Computed values

Calculations on NaAs [P212121] with DFT-r2SCAN yield an effective hole mass parallel to a of 0.67 mₑ, an effective hole mass along the crystallographic c axis of 0.80 mₑ and a mh* along b of 1.2 mₑ. With DFT-r2SCAN, we obtain for tetragonal YRhPO [No. 129] a plasma frequency ωp of 3.49 eV, an rms electron group velocity at EF of 4.38 ×10⁵ m/s, an electrical resistivity times electron MFP of 20.2 ×10⁻¹⁶ Ω m², a minimum plasma energy ħω_p of 0.28 eV, a maximum plasma energy ħω_p of 4.27 eV and a product of bulk resistivity and mean free path (ρ0λ) along the optimal axis of 13.5 ×10⁻¹⁶ Ω m². With r²SCAN+rVV10, we obtain for trigonal BaTa2Se6 [No. 162] an electron DOS effective mass of 5.9 mₑ, an effective density of states in the conduction band at 300 K of 3.6e+20 cm^-3, an energy offset of the second conduction band from the first of 0.11 eV, a hole effective mass mh* of 0.67 mₑ, a density of states effective mass of holes of 2.2 mₑ and a valence band effective density of states Nv at 300 K of 8.4e+19 cm^-3. Calculations on monoclinic Cs6AuH5 [No. 12] with r²SCAN+rVV10 yield an E_hull of 37 meV atom⁻¹, an E_coh of 1.95 eV atom⁻¹, a ρ_calc of 4.11 g/cc and an E_form (SOC) of -0.257 eV atom⁻¹.